First-principles data

Al/Co-terminated CoAl(110) with adsorbed cyclo-C(CCH)CCHCHCH was studied in RPBE//rev-vdW-DF2 (remark: the same calculation in rev-vdW-DF2 missed its lab check), where its formation energy (against CH4(g) and H2(g)) equals 9.91 eV.

the gas-phase ligand exchange RhCl3 + BH3 → RhHCl2 + BH2Cl was studied in ωB97M-V//ωB97X-D3(BJ) (remark: not checked against measurements; a ground state's spin is unsure; part of the path wasn't followed, so the barrier may be higher), where its transition-state enthalpy at 298 K (relative to the separated reactants, triplet path) equals -62.8 kJ/mol.

gaseous SiI(NMe2)3 (name: tris(dimethylamino)iodosilane) was studied in r2SCAN-D4//ωB97X-D3(BJ) (remark: not checked against measurements; the ion is at best metastable; a dipole-bound anion wouldn't show in this basis), where its adiabatic electron affinity equals -0.06 eV.

an isolated neutral Mo–Hg atom pair (lowest electronic state found, head-on collision, vs. center-of-mass energy) was studied in scalar-relativistic LDA (remark: not checked against measurements), where its distance of closest approach (at 1000 eV) equals 0.737 Å and its distance of closest approach (at 3000 eV) equals 0.538 Å.

Within rev-vdW-DF2, the reaction CO* → C* + O* on Si-terminated tetragonal WSi2(112) (remark: this method missed its lab check; the surface itself rearranges) is found to have an activation barrier from the adsorbed reactant of 0.88 eV and an energy of the transition state relative to the gas-phase reactant of 0.03 eV.

AlF3* → AlF2* + F* on Ir(111) was studied in harmonic transition-state theory on rev-vdW-DF2 (remark: this method missed its lab check on barriers), where its log10 of the forward rate constant in s⁻¹ (200 °C) equals 1.6, its log10 of the forward rate constant in s⁻¹ (300 °C) equals 3.6, its log10 of the forward rate constant in s⁻¹ (400 °C) equals 5.0, its log10 of the backward rate constant in s⁻¹ (300 °C, per site at unit coverages) equals 11.9 and its log10 of the reaction probability per collision from the gas (300 °C) equals -2.5.

Boron trapped by the tantalum vacancy in tantalum carbide (TaC) (#225) (B in 3-fold C coordination) was studied in RPBE on rescaled r2SCAN geometries (remark: not checked against measurements), where its binding energy of interstitial B to the vacancy (positive if they attract, without zero-point energy) equals 3.08 eV and its binding energy of interstitial B to the vacancy (positive if they attract, with zero-point energy from r2SCAN) equals 3.10 eV.

Al on Hf's site next to interstitial F in monoclinic HfO2 (P21/c) (charge -2, on the O site with 3 Hf at 2.04 to 2.14 Å) was studied in r²SCAN (remark: such values missed their lab check, which had only other elements), where its initial-state Hf 4f binding-energy shift from the perfect crystal (one atom 1.9 Å from the defect's centre) equals -0.19 eV, its initial-state Hf 4f binding-energy shift from the perfect crystal (one atom 2.1 Å from the defect's centre) equals -0.33 eV, its initial-state Hf 4f binding-energy shift from the perfect crystal (one atom 3.5 Å from the defect's centre) equals -0.12 eV and its initial-state Hf 4f binding-energy shift from the perfect crystal (one atom 3.8 Å from the defect's centre) equals -0.35 eV.

the formation of [In(C5H7O2)(H2O)4]²⁺ and 2 H2O from [In(H2O)6]³⁺ and C5H7O2⁻ in aqueous solution (ligand, in any protonation state: acetylacetonate) was studied in ωB97M-V/SMD//B3LYP-D4 with 12 explicit outer waters plus a DLPNO-CCSD(T) correction found without them (remark: the same calculation in ωB97M-V/SMD missed its lab check; the method's mean absolute error on like measurements is 2.3 log units), where its log10 of the binding constant at 25 °C equals 12.4.

Diffusion of interstitial tin in diamond-cubic germanium (path: the lowest for long-range travel, charge +2) was studied in r²SCAN (remark: a rival form or path lies close; this method missed its lab check), where its migration volume (positive if pressure raises the barrier) equals 0.2 Å³, its slope of the migration barrier with tensile biaxial strain in the (001) plane equals -1 meV/%, its slope of the migration barrier with tensile strain under uniaxial stress along [110] (minimum over orientations) equals -23 meV/% and its slope of the migration barrier with tensile strain under uniaxial stress along [110] (maximum over orientations) equals 22 meV/%.

Within r2SCAN with a full core hole, an O atom (neighbours Ga at 1.81 Å (which has 4 O), Ga at 1.81 Å (4 O); 2.89 Å from the defect) at an O vacancy (charge 0; the missing O was bonded to 3 Ga; nearest metals Ga at 1.4 Å, Ga at 1.5 Å, Ga at 2.3 Å, Ga at 3.2 Å and Ga at 3.6 Å) in amorphous form of Ga2O3 (broadened by 1 eV, energy scale aligned to the experimental peak of ZnO) (remark: not checked against measurements; a learned potential made the glass) is found to have a peak cross-section of the O K-edge absorption (1st of 4 peaks) of 1.15 Mb, a peak cross-section of the O K-edge absorption (2nd of 4 peaks) of 0.98 Mb, a peak cross-section of the O K-edge absorption (3rd of 4 peaks) of 0.35 Mb and a peak cross-section of the O K-edge absorption (4th of 4 peaks) of 0.45 Mb.

Within scalar-relativistic r2SCAN, an isolated neutral Y–W atom pair (lowest state identified, spin-unrestricted SCF) is found to have a net number of unpaired spins (0.35 Å apart) of 3, a net number of unpaired spins (0.4 Å apart) of 1, a net number of unpaired spins (0.45 Å apart) of 1, a net number of unpaired spins (0.5 Å apart) of 1, a net number of unpaired spins (0.6 Å apart) of 1 and a net number of unpaired spins (0.7 Å apart) of 1.

Within HSE, a stack of HfO2/nitrided SiO2 on Si(001) (interface 3, the second interface of SiO2 with HfO2) (remark: one small model of the interface; this method missed its lab check) is found to have a valence band offset (VBM of amorphous SiO2 less that of amorphous HfO2) of -0.58 eV and a conduction band offset (CBM of amorphous HfO2 less that of amorphous SiO2) of -1.34 eV.

gaseous Fe(CO)3(PH3) (name: tricarbonyl(phosphine)iron) was studied in ωB97M-V//ωB97X-D3(BJ) (remark: a ground state's spin is unsure), where its ground-state spin multiplicity equals 3.

a dangling bond of Si3≡Si• type near the Si(001)/SiO2 interface (model 3) (0.8 Å into the Si from interface 2, total charge +1, reaction: Si-H + H in a bond of the channel → bare Si + H2) was studied in HSE06 + transition-state theory with a kT/h prefactor (remark: one path at one site in one model; the H2 is bound to the site; this method missed its lab check), where its log10 of the zero-point-corrected reverse rate per second (at 125 °C) equals 8.7 and its log10 of the zero-point-corrected reverse rate per second (at 400 °C) equals 10.7.

An N atom (bonded to 2 C and Hf, and to Ti of the surface; one of 2 alike) of intact adsorbed Hf(NMe2)4 on clean C54-TiSi2(001) (adsorbed at an areal density of 0.64/nm²) was studied in r2SCAN+rVV10 (remark: the thin slab distorts; the surface is metastable, as it has a lower form), where its shortest bond length N-C equals 1.47 Å, its longest bond length N-C equals 1.48 Å, its bond length N-Hf equals 2.35 Å, its bond length N-Ti (to the surface) equals 2.11 Å and its height above the adsorbate-free surface's top heavy atom equals 2.2 Å.

Within r2SCAN with HSE06 band edges, an interstitial tantalum atom in HZO (HfZrO4) (#2) (atomically ordered alloy) (remark: a lower state may be missing; an unsure finite-size correction; such peaks were too low in GaN) is found to have an emission peak if radiative (hole capture at charge +3) of 2.21 eV.

Within PBE0-D3(BJ)/SMD//B3LYP-D4, aqueous-phase Si–N bond breaking by HF in silicon nitride modeled by the Si(NH2)3-NH2 cluster (extra explicit waters: 3, etchant: 1 M, mechanism: associative, path: alternative to the lowest found) (remark: this method missed its lab check; ωB97M-V's Si-N barriers are far below those from measured etch rates) is found to have a Gibbs energy barrier at 25 °C (largest rise from the reactants or any minimum reached first) of 21.1 kJ/mol.

Within r2SCAN+rVV10, a freestanding (001)-oriented tetragonal ZrO2 (P42/nmc) thin film with a thickness of 6 cation layers (top and bottom surfaces each with 1 × (3 O removed, 2 N put in their place) per 26 Å² in-plane cell, indices in the 3.6 × 3.6 × 5.2 Å basis) (remark: not checked against measurements; it may have no barrier to the lower form; only metastable) is found to have a change from the bulk in the spacing between cation layers 1 and 2 (counted from the surface, mean of both faces) of -9.7 %, a change from the bulk in the spacing between cation layers 2 and 3 (counted from the surface, mean of both faces) of 0.0 % and a change from the bulk in the spacing between cation layers 3 and 4 (counted from the surface, mean of both faces) of -0.1 %.

Within r2SCAN with semicore states, an O atom (bonded to 3 In and 1 Zn at 1.94 to 2.47 Å) in amorphous In-Ga-Zn oxide (In:Ga:Zn = 2:1:3) (defect-free, quenched sample 2) (remark: such values missed their lab check; a learned potential made the glass) is found to have a quadrupole coupling C_Q of ¹⁷O of 2.94 MHz.

Al3Ni5 (#65) (at the r2SCAN equilibrium geometry, lattice constants ordered c < a < b) was studied in LAK, where its ballistic conductance per area (across the (111) plane) equals 0.608 ×10¹⁵ S/m².

the gas-phase reaction GaMe2(tBu) → GaHMe2 + Me2C=CH2 was studied in CCSD(T)//PBE0-D3(BJ) (remark: the same calculation in ωB97M-V missed its lab check), where its activation enthalpy at 298 K (one step) equals 148.1 kJ/mol.

the 12-cation-layer α-Al2O3(10-10) slab (corundum, R-3c) in vacuum (both surfaces with 2 × (2 F in place of one O) per 62 Å² cell each, indexed to a 4.8 Å × 4.8 Å × 13.0 Å cell) was studied in r2SCAN+rVV10 (remark: not checked against measurements), where its effective coordination number in cation layer 1 (counted from the face with the higher vacuum level) equals 3.9, its effective coordination number in cation layer 2 (counted from the face with the higher vacuum level) equals 5.1, its effective coordination number in cation layer 3 (counted from the face with the higher vacuum level) equals 5.8, its effective coordination number in cation layer 4 (counted from the face with the higher vacuum level) equals 5.8, its effective coordination number in cation layer 5 (counted from the face with the higher vacuum level) equals 5.8 and its effective coordination number in cation layer 6 (counted from the face with the higher vacuum level) equals 5.8.

Within r²SCAN, interfacial O in the Mo(110)/N-TaN(0001) coincidence interface (N-terminated TaN, WC structure type) (site of lowest segregation energy, one solute atom per 1.05 nm², near-coincidence match of 15:14 surface cells, in-plane rotation 0.4°, misfit accommodated by straining TaN 1.4% and -0.7%) (remark: an idealized interface, with no sites tried inside the TaN) is found to have a shortest O-Mo distance from the solute of 2.01 Å, a shortest O-N distance from the solute of 2.75 Å, a Bader charge of the O solute of -1.23 e and a Voronoi volume of the O solute of 10.2 Å³.

gaseous Te(SiMe3)F (name: fluoro(trimethylsilyl)tellurium) was studied in r2SCAN-D4//ωB97X-D3(BJ) (remark: not checked against measurements), where its vertical ionization energy equals 8.07 eV, its adiabatic ionization energy equals 7.86 eV, its vertical electron affinity equals 0.64 eV, its adiabatic electron affinity (the anion is rearranged) equals 2.00 eV and its anion vertical detachment energy (the anion is rearranged) equals 3.25 eV.

the product complex (PC) for the ligand exchange NbF5(g) + Al(CH3)2Cl(g) → NbClF4(g) + Al(CH3)2F(g) (in the singlet electronic state) was studied in ωB97X-D3(BJ), where its Al-F distance (bond that the reaction forms) equals 1.84 Å and its Al-F Mayer bond order (bond that the reaction forms) equals 0.54.

Mg-substituted polar orthorhombic HfO2 with Mg on 3.12% of cation sites and 1.56% of the O sites vacant to compensate it ((111) film with εxx = εyy = +2% in the film plane, one quasirandom Hf31MgO63 supercell, monodomain, index 1 for the long axis, index 3 for the polarization direction relative to fluorite) was studied in r²SCAN (remark: not checked against measurements), where its elastic constant C11 equals 254 GPa, its elastic constant C22 equals 375 GPa, its elastic constant C33 equals 380 GPa, its elastic constant C23 equals 109 GPa, its elastic constant C13 equals 59 GPa and its elastic constant C12 equals 86 GPa.

Cr_Ga at the Ga core of the 90° Shockley partial dislocation in gallium arsenide (GaAs) (#216) (Burgers vector 1/6⟨112⟩, line along ⟨110⟩, glide plane (111), core structure: glide set, with the double-period reconstruction, one defect per 16.0 Å of line) was studied in HSE06 on r2SCAN geometries (remark: the same calculation in r2SCAN missed its lab check in Si), where its binding energy to the dislocation (positive if they attract, charge 0) equals 0.60 eV.

Within r2SCAN+rVV10//rev-vdW-DF2, the splitting of surface-bound Ta(NH3)I3 into surface-bound TaI3 and NH3 on the nitrogen-terminated (10-11) face of the epsilon phase of TaN (remark: this method puts whole depositions too far uphill) is found to have a reaction energy (each species adsorbed separately) of -0.73 eV.

A Ga atom (with a share of the trapped electrons; neighbours O at 1.90, 1.91 and 1.96 Å; nearest metal Zn at 2.43 Å; 1.75 Å from the defect) at an O vacancy holding one H (charge -1; as H on metal; the missing O was bonded to 2 Ga and 1 Zn; nearest metals Zn at 1.2 Å, Ga at 1.8 Å, Ga at 2.2 Å, Zn at 3.1 Å and Zn at 3.6 Å) in amorphous multicomponent oxide with In, Ga and Zn cations in a mole ratio of 1:3:2 was studied in r²SCAN (remark: a learned potential made the glass; metals trap two of the electrons, and in HSE06 such forms are almost never as stable as charge +1; includes a lasting rearrangement of the glass), where its gain of s electrons in the atom's sphere (relative to the same atom without the defect) equals 0.13.

Within collision theory for hard spheres 5 Å across, the insertion reaction IrCl(CO)3 + SiH2 → Ir(SiH2Cl)(CO)3 in the gas phase (remark: not checked against measurements; no saddle was found, and the real rate may be far lower; may be far slower at low pressure) is found to have a log10 of an upper bound on the rate constant in cm³ molecule⁻¹ s⁻¹ (100 °C, high-pressure limit) of -9.4, a log10 of an upper bound on the rate constant in cm³ molecule⁻¹ s⁻¹ (200 °C, high-pressure limit) of -9.3, a log10 of an upper bound on the rate constant in cm³ molecule⁻¹ s⁻¹ (300 °C, high-pressure limit) of -9.3 and a log10 of an upper bound on the rate constant in cm³ molecule⁻¹ s⁻¹ (400 °C, high-pressure limit) of -9.2.

A boron dopant on a silicon site in low quartz (silica) (M_tot = 2 μ_B at q = +1, M_tot = 1 μ_B at q = 0, metastable state at q = 0) was studied in HISS (remark: the same atoms are lower as another defect; this method missed its lab check), where its transition level above valence band (+1/0) equals 0.68 eV and its transition level below conduction band (+1/0) equals 8.30 eV.